DFT-r2SCAN predicts that the (112̄0) face of YTaN₂ (yttrium tantalum nitride) (space group #194) (4.7 Å thick film) has a vacuum work function of 3.28 eV.